Simulation summary

Calculations on the reaction CH3C(CH2)C(CH2)(CH3)O* → CH3C(CH2)(O)C(CH2)CH2* + H* on Ru(10-11) with harmonic transition-state theory on optB88-vdW//rev-vdW-DF2 (remark: the same calculation in rev-vdW-DF2 missed its lab check on barriers) yield a base-10 logarithm of the forward reaction rate constant in s⁻¹ at 200 °C of 9.8, a base-10 logarithm of the forward reaction rate constant in s⁻¹ at 300 °C of 10.4, a base-10 logarithm of the forward reaction rate constant in s⁻¹ at 400 °C of 10.8 and a log10 of the backward rate constant in site⁻¹ s⁻¹ at 300 °C and unit coverages of 6.3.
Calculations on diffusion of the S_{Si}-V_{Si} complex in 4H-SiC (path: the lowest for long-range travel within one plane, charge -2) with r²SCAN (remark: not checked against measurements) yield an E_m of 4.54 eV.
With optB88-vdW//r2SCAN+rVV10, we obtain for tetrakis(ethylmethylamido)hafnium adsorbed on a full inhibitor layer of butanethiol (bound by BuSH → C4H9S* + ½ H2; 6.1 per nm²) on pristine Cu(111) (1.48 nm² cell) (remark: not checked against measurements) an E_ads of the molecule (negative = bound) of -0.84 eV.
Calculations on anatase TiO2:Zn,Sb (1 Zn and 2 Sb at Ti sites, 8-formula-unit cell) (lowest arrangement found, stress-free, space group P2, the ideal anatase cell's axes a ≤ b) with GGA-PBEsol (remark: not checked against measurements; includes local shifts around the defects) yield a polar displacement parallel to a averaged over titanium sites of 0.012 Å, a b component of the average Ti polar displacement of 0.012 Å, a mean polar off-centring of titanium along the c axis of 0.000 Å and an ionic contribution to the polarization based on formal charges of 1.8 μC/cm².
Calculations on an O atom (bonded to 3 In and 1 Zn; 3.72 Å from the defect) at interstitial H (charge -1; as a hydroxyl; nearest metals In at 2.5 Å, In at 2.8 Å, In at 2.8 Å, In at 3.1 Å and In at 3.4 Å) in amorphous InZnO_x (In/Zn = 2/1) with LAK on r2SCAN geometries (remark: such values missed their lab check; a learned potential made the glass; metals trap two of the electrons, and in HSE06 such forms are almost never as stable as charge +1; includes a lasting rearrangement of the glass; the sign means little, as η is near 1) yield a nuclear quadrupole coupling constant C_Q of ¹⁷O of -2.31 MHz.
With ωB97M-V//ωB97X-D3(BJ), we obtain for the gas-phase dissociation Mo(EtCp)⁺ (rearranged) → Mo + EtCp⁺ (remark: not checked against measurements; a ground state's spin is unsure) a ΔE_diss(0 K) of 4.69 eV.
With scalar-relativistic PBE0, we obtain for an isolated pair of neutral Tc and Tl atoms (lowest electronic state found, relative to the separate atoms) (remark: not checked against measurements) an interatomic potential at 0.9 Å of 452.8 eV and an interatomic potential at 1 Å of 283.7 eV.
Calculations on LaPd2Si2 (No. 139) with r²SCAN (remark: not checked against measurements) yield an area fraction of open FS sheets of 74 % and a contribution of closed hole sheets to the total Fermi surface area of 26 %.
With PBE0-D3(BJ)//ωB97X-D3(BJ), we obtain for the gas-phase EI fragmentation pathway MnI(CO)4 + e⁻ → Mn(CO)4 + I⁺ + 2e⁻ (remark: not checked against measurements; includes a large, rough spin-orbit shift; a ground state's spin is unsure) a minimum energy thermochemically required for the reaction at 0 K of 13.08 eV.
Calculations on a platinum atom occupying a tungsten lattice site (Pt_{W}) in 2H-WSe2 (with the pure elements as reservoirs) with HSE (remark: a hybrid suits this metal reservoir poorly; not checked against measurements) yield a formation energy for E_F in the middle of the band gap of 3.60 eV, a thermodynamically stable charge state at E_F = E_VBM + E_g/2 of -1 e, an E_form at the VBM (q = 0) of 3.60 eV, an E_form at the VBM (q = -1) of 4.36 eV and an E_form at the VBM (q = -2) of 5.78 eV.
With LC-ωPBE-D3(BJ)/SMD//B3LYP-D4, we obtain for the aqueous cleavage of the Si-N bond of Si(OSi(OH)3)(OH)2-NHSiH3 (a cluster model of nitride with silica on it) by water (helped by H3PO4) (3 further explicit waters, etchant at 1 mol/L, associative path) (remark: this method missed its lab check; ωB97M-V's Si-N barriers are far below those from measured etch rates) an activation free energy at 25 °C (largest rise from the reactants or any earlier minimum) of 40.2 kJ mol⁻¹ and a log10(k_Eyring/s⁻¹) per bond at 25 °C with 1 mol/L etchant of 5.8.
With r2SCAN+rVV10, we obtain for the reaction [C4H9S]* + HfI4 → I* + [C4H9S]HfI3 at a full inhibitor layer of butanethiol (bound by BuSH + OH* → C4H9S* + H2O; 3.3 per nm²), less one molecule per cell, on amorphous HfO2 with 6.7 OH per nm² (1.19 nm² cell) (remark: not checked against measurements; one patch of a glass that a learned potential made) an E(separated products) − E(separated reactants) of 0.15 eV.
With HSE06 (partly with r2SCAN force constants) + T-matrix and Boltzmann transport, we obtain for a substitutional chromium atom (Cr_{Si}) in Si (neutral, 2 unpaired electrons, 1e20 defects/cm³) (remark: the same calculation in r2SCAN missed its lab check; leaves out scattering by the defect's spin or reorientation; from a small supercell, whose images affect the defect strongly) a ⟨τ_ph-def⁻¹⟩ at 1 THz of 0.22 ns⁻¹, a ⟨τ_ph-def⁻¹⟩ at 1.5 THz of 1.4 ns⁻¹, a ⟨τ_ph-def⁻¹⟩ at 2 THz of 8.4 ns⁻¹, a ⟨τ_ph-def⁻¹⟩ at 3 THz of 110 ns⁻¹, a ⟨τ_ph-def⁻¹⟩ at 4 THz of 150 ns⁻¹ and a ⟨τ_ph-def⁻¹⟩ at 6 THz of 110 ns⁻¹.
With ωB97X-D3(BJ), we obtain for gaseous FeCp(CO)⁺ (quintet, cation of: carbonyl(cyclopentadienyl)iron) (remark: a ground state's spin is unsure) a shortest central atom–ligand distance d(Fe–C) of 2.131 Å, a max. central atom-ligand distance d(Fe-C) of 2.236 Å and an angle subtended at Fe by C and the cyclopentadienyl ring centre of 176 degrees.
Calculations on an arsenic atom occupying a fluorine lattice site (As_{F}) in alpha-AlF3 (No. 167) with r²SCAN yield a QTAIM charge of the As atom with the defect in the -2 charge state of -1.99 e.
Calculations on the aqueous cleavage of the Si-Si bond of Si(SiH3)(OH)2-SiH3 (a cluster model of silicon) by water (helped by HF) (3 further explicit waters, etchant at 1 mol/L, direct path with no adduct) with ωB97M-V/SMD//B3LYP-D4 (remark: this method missed its lab check) yield an activation free energy at 25 °C (largest rise from the reactants or any earlier minimum) of 99.2 kJ mol⁻¹, a log10(k_Eyring/s⁻¹) per bond at 25 °C with 1 mol/L etchant of -4.6 and an Eyring log(k_2/M⁻¹ s⁻¹) per bond at 25 °C and infinite dilution of -4.6.
With HISS, we obtain for an arsenic atom occupying a silicon lattice site (As_{Si}) in alpha-quartz SiO2 (No. 154) (net spin 0 μB at charge +1 and 1 μB at charge 0) (remark: one charge is never the lowest (negative U); this method missed its lab check) an ε(+1/0) − E_v of 5.35 eV and a donor ionization energy (+1/0) of 3.62 eV.
Calculations on gaseous AlBr3 (name: aluminium tribromide) with ωB97M-V//ωB97X-D3(BJ) yield an energy change of the cation on relaxation from the neutral geometry of -0.49 eV and an energy of the relaxed anion relative to the anion at the neutral geometry of -1.18 eV.
With RPBE, we obtain for L10 TiGa (No. 123) (remark: not checked against measurements) a product of bulk resistivity and electron mean free path for current along a, with constant mean free path of 8.87 ×10⁻¹⁶ Ω m², a c-axis ρ₀λ figure of merit in the constant-mean-free-path approximation of 12.6 ×10⁻¹⁶ Ω m² and an orientation-averaged ρ₀λ figure of merit in the constant-mean-free-path approximation of 9.85 ×10⁻¹⁶ Ω m².
With HSE06 on r2SCAN geometries, we obtain for a Ga atom (bonded to 4 O at 1.84 to 1.86 Å) in low-density a-InGaZnO4 (ρ = 4.75 g/cm³) (defect-free, quenched sample 3) (remark: such values missed their lab check; a learned potential made the glass) a C_Q (e²qQ/h) of ⁷¹Ga of -4.4 MHz.
Calculations on a shorted capacitor of wurtzite AlN (0001) between Ta-ended TaC(111) electrodes (8 cation planes thick, rock-salt TaC strained to fit the film, abrupt single-domain model) with r2SCAN+rVV10 (remark: the same calculation in HSE06 missed its lab check) yield an electron barrier height for polarization directed away from the interface of 2.68 eV, an electron Schottky barrier height with polarization pointing toward the interface of 1.80 eV, a p-type Schottky barrier with polarisation pointing away from the interface of 2.23 eV and a p-type Schottky barrier with polarisation pointing towards the interface of 3.10 eV.
With CCSD(T)//ωB97X-D3(BJ), we obtain for the gas-phase dissociation tBuCOOH → CH3C(CH2)(CH3)C(O)OH + H (parent molecule: pivalic acid) (remark: not checked against measurements) a 0 K bond dissociation energy of 4.34 eV.
Calculations on the reaction OH* + PhPO3H2 → C6H6O3P* + H2O (PhPO3H2 = phenylphosphonic acid) on amorphous Al2O3 film surface with an areal OH density of 7.2/nm² (1.11 nm² cell) with HSE06-D3(BJ)//r2SCAN+rVV10 (remark: r2SCAN+rVV10 missed its lab check on barriers; one patch of a glass that a learned potential made; the slab has a lower form) yield an E_TS − E(separated reactants) of -2.07 eV.
Calculations on the reaction Si-CH3 + NH3 → Si-NH2 + CH4 of one molecule with one Si-CH3 bond in a-SiC:H with 42 at.% H (modeled as Si40C44H60) (at one 1.89 Å bond picked as typical, with the attacked Si bonded to 4 C, and the leaving C to 3 H and 1 Si at angles of 111°, 111° and 112° to the bond) with transition-state theory on r2SCAN+rVV10 (remark: not checked against measurements; the glass is a bond-switching model; no tunnelling or back reaction) yield a log10 of the frequency factor in s⁻¹ at 900 °C, zero-point term included of 13.5.